DFT results

compound  symmetry  system  method  remark  isotropic hyperfine constant a(⁷Li) [MHz]  anisotropic ⁷Li hyperfine constant b (A∥ = a + 2b) [MHz]  ⁷Li quadrupole coupling constant (QCC) [MHz]  net spin within the atom's Voronoi cell [electrons]
beta-Ga2O3  C2/m  Zn on Ga's site next to interstitial Li, charge +1, spin 1/2, on the Ga site with 4 O at a mean 1.84 Å, about C1 symmetry, nucleus: Li with 4 O at 1.74 to 2.12 Å, 1 Ga at 2.27 Å and 1 Zn at 2.27 Å, part of the defect, 3.55 Å from the atom with the most spin  DD-PBE0 on HSE06 geometries  -  -0.07  0.48  -0.32  0.000
cubic diamond (carbon)  -  substitutional Li, charge +1, spin 1, about C3v symmetry, nucleus: Li with 10 C at 1.73 to 2.43 Å, part of the defect, 1.73 Å from the atom with the most spin  r2SCAN on HSE06 geometries  may be spin-contaminated  70.7  -6.17  -0.08  0.210